{"formula": "LaNi3Cu2", "sg": "Cmmm", "xc": "r2SCAN", "average partial charge on lanthanum by Bader partitioning [e]": 1.43, "average partial charge on nickel by Bader partitioning [e]": -0.32, "average partial charge on copper by Bader partitioning [e]": -0.23}